DFT results

crystal; symmetry; method; result
Ca3Nd2PuN6; C2/m; r2SCAN meta-GGA; "first-neighbor distance r(Pu–N) 2.11 Å; first-neighbor distance r(Ca–N) 2.49 Å; first-neighbor distance r(Nd–N) 2.49 Å"
Sc3BSe6; Cmc21; r2SCAN meta-GGA; "3d orbital population per Sc atom (occupied states) 1.6; 2p orbital population per B atom (occupied states) 2.3; 4p orbital population per Se atom (occupied states) 4.6; DOS-weighted average of E − E_VBM over occupied Se 4p states -2.59 eV"